Calculated properties

Crystal & Symmetry & Case & Method & Remark & Result \\
\hline
amorphous SiO2 of ordinary density, built by bond switching & - & one triplet O2 molecule, at one cell's lowest site, centred 3.07 Å from the nearest atom of the undisturbed glass, closest contact O to O 2.97 Å & rev-vdW-DF2 on r2SCAN+rVV10 geometries & not checked against measurements; the glass is a bond-switching model; the search can miss sites where the gas takes an electron or reacts & solution energy (relative to the free gas, negative if bound) -0.24 eV \\
YAl$_{3}$N$_{4}$ & Cm & W dopant on an Al site, an ordered alloy, on the 2a site with 4 N neighbours at a mean 1.96 Å & HSE06 & - & W–N nearest-neighbour bond length for charge 0 1.84 Å; magnitude of the W displacement from its lattice site for defect charge 0 0.43 Å; W–N nearest-neighbour bond length for charge -1 1.99 Å; magnitude of the W displacement from its lattice site for defect charge -1 0.56 Å \\